Calculations on an In atom (bonded to 6 O at 2.11 to 2.36 Å) in amorphous mixed oxide of indium, gallium and zinc in the atomic proportions 1:3:6 (defect-free, quenched sample 4) with HSE06 on r²SCAN geometries (remark: such values missed their lab check, which had only other elements; a learned potential made the glass) yield a QCC C_Q for In-115 of 174 MHz.
With r²SCAN, we obtain for an In atom (bonded to 6 O; 2.68 Å from the defect) at interstitial H (charge -1; as a hydroxyl; nearest metals Zn at 2.2 Å, Zn at 2.3 Å, Ga at 2.4 Å, In at 2.7 Å and In at 3.0 Å) in InGaZnO₄ in the amorphous state (remark: such values missed their lab check, which had only other elements; a learned potential made the glass; it may ionize in a larger cell; metals trap two of the electrons, and in HSE06 such forms are almost never as stable as charge +1; includes a lasting rearrangement of the glass) a QCC C_Q for In-115 of -222 MHz and an asymmetry parameter η of the electric field gradient tensor of 0.88.